## RuCoNi$_{2}$Si$_{8}$ (Cmmm, orthorhombic), P = 4 GPa
GFN1-xTB (tight binding) results
V/N: 14 Å3/atom

## RhSn (P6$_{3}$/mmc, hexagonal)
CHGNet 0.3.0 (machine-learned potential) results
softest optical mode frequency at q = 0 (negative if unstable): 65.55 cm^-1

## PbRu$_{2}$SnO$_{6}$ (P4/mmm, tetragonal)
DFT-PBEsol results
remark: doubtful
electronic density of states at the Fermi level N(E$_{F}$): 0.472 states/eV per atom
maximum local spin moment: 0.843 μ_B

## HfVS4, sheet, +1% biaxial strain in its plane
SevenNet-0 (machine-learned potential) results
strain energy E$_{s}$: 1.275 meV per atom
average in-plane stress (tensile positive): 0.575 N/m